First-principles data

formula	space group	system	method	result	lab value
Co4Cu3	P3m1	Ni substituting for Co (site 8 of 8), 4.17% Ni	DFT (PBEsol)	lattice constant a 2.471 Å; lattice constant c 28.57 Å; mean distance from the doped site to its 12 nearest neighbours 2.470 Å; change in volume per atom 0.072 %	-
WMoS₂Te₂	P3m1	Cl incorporated on the S sublattice (Cl_S) (site 4 of 4), 8.33% Cl-doped	PBE+D3(BJ)	lattice constant a 3.319 Å; lattice constant c 25.88 Å; mean distance from the doped site to its 3 nearest neighbours 2.537 Å; change in volume per atom 0.199 %	-
Cu2WP2Cl2	-	Ta substituting for W in a sheet, 1 in 4	r2SCAN meta-GGA	lattice constant a 7.526 Å; lattice constant b 8.030 Å; height between the outermost atoms 2.958 Å; mean distance from the doped site to its 4 nearest neighbours 2.328 Å; change in area per atom 0.721 %	-
InGaAl₂N₄	Pm	-	DFT (PBEsol)	lattice constant a 5.242 Å; lattice constant b 3.219 Å; lattice constant c 5.608 Å	-
A15 Nb3Pt	Pm-3n	-	r2SCAN meta-GGA	lattice constant a 5.169 Å	a = 5.153 Å
L12 MnNi₃	Pm3̄m	-	DFT (PBE)	lattice constant a 3.564 Å	a = 3.59 Å (L1_2)
In3AlGa2P6	P31m	Hg substituting for In, 1 in 9	r2SCAN meta-GGA	lattice constant a 6.908 Å; lattice constant c 6.650 Å; mean distance from the doped site to its 4 nearest neighbours 2.517 Å; change in volume per atom -0.378 %	-
Mg₃ZnS₄	R3̄m	-	DFT (PBEsol)	lattice constant a 3.636 Å; lattice constant c 35.58 Å; density 3.260 g/cm³; mean distance to the nearest neighbour 2.561 Å; shortest distance between two atoms 2.530 Å	-